Task: estimate the r2SCAN result for the (110) surface plane of Fe2WO6 in P42/mnm.
Answer: E_surf 0.60 J/m²